Mg6S4SeTe (space group P3m1) by PET-MAD-S 1.6 (machine-learned potential) => energy of formation -1.5 eV per atom
AuB3As3 (space group Pm) by PBE => density 5.774 g/cm³, mean distance to the nearest neighbour 1.905 Å, lattice constant a 5.995 Å, lattice constant b 4.142 Å, lattice constant c 6.048 Å, β of the conventional cell 119.6 °